DFT results

When Au₂In₆Bi (space group #164) is calculated with PBEsol, the heat of formation is -0.13 eV per atom.